DFT results

Formula	Space group	Method	Surface energy per unit area [J/m^2]
CdIn4As4Se(11-20) slab	R3m	r2SCAN+rVV10	0.65
CsDyCdSe3(0 1 0) slab	Cmcm	r2SCAN+rVV10	0.32